1. MgXe$_{2}$ in No. 129: r²SCAN+rVV10 nearest neighbours (Mg–Mg) 3.07 Å, nearest neighbours (Xe–Xe) 3.94 Å
2. Mn$_{2}$Pd$_{3}$CuIn$_{2}$ in No. 160: r2SCAN meta-GGA nearest neighbours (Mn–Cu) 2.69 Å, nearest neighbours (Pd–In) 2.72 Å, nearest neighbours (Cu–In) 2.73 Å, nearest neighbours (Mn–Pd) 2.73 Å
3. LaY5N6 in C2/m: r2SCAN meta-GGA nearest neighbours (Y–N) 2.40 Å, nearest neighbours (La–N) 2.55 Å
4. PbHgTc$_{2}$O$_{8}$ in No. 166: r2SCAN meta-GGA nearest neighbours (Tc–O) 1.70 Å, nearest neighbours (Pb–O) 2.55 Å, nearest neighbours (Hg–O) 3.08 Å
5. VCr3Ga2C2 in P3m1: r2SCAN meta-GGA nearest neighbours (Cr–C) 1.99 Å, nearest neighbours (V–C) 2.01 Å, nearest neighbours (Cr–Ga) 2.65 Å
6. MgCu8Zn2 in Immm: r2SCAN meta-GGA nearest neighbours (Cu–Cu) 2.48 Å, nearest neighbours (Cu–Zn) 2.52 Å, nearest neighbours (Mg–Cu) 2.69 Å
7. CaCuSn in No. 44: r2SCAN meta-GGA nearest neighbours (Cu–Sn) 2.65 Å, nearest neighbours (Ca–Cu) 3.10 Å, nearest neighbours (Ca–Sn) 3.17 Å
8. Ta4ZnSi in I422: r2SCAN meta-GGA nearest neighbours (Zn–Si) 2.51 Å, nearest neighbours (Ta–Si) 2.66 Å
9. Na$_{2}$Bi(AsO$_{4}$)(CO$_{3}$) in No. 11: r2SCAN meta-GGA nearest neighbours (C–O) 1.24 Å, nearest neighbours (As–O) 1.67 Å, nearest neighbours (Bi–O) 2.26 Å, nearest neighbours (Na–O) 2.32 Å
10. V$_{4}$O$_{5}$F$_{7}$ in No. 1: r²SCAN+U nearest neighbours (V–O) 1.60 Å, nearest neighbours (V–F) 1.89 Å
11. Ca$_{2}$HgO$_{2}$Br$_{2}$ in No. 12: r2SCAN meta-GGA nearest neighbours (Hg–O) 2.01 Å, nearest neighbours (Ca–O) 2.28 Å, nearest neighbours (Ca–Br) 3.19 Å
12. Tm3Ni13B2 in P6/mmm: r2SCAN meta-GGA nearest neighbours (Ni–B) 2.02 Å, nearest neighbours (Ni–Ni) 2.40 Å, nearest neighbours (Tm–B) 2.81 Å, nearest neighbours (Tm–Ni) 2.81 Å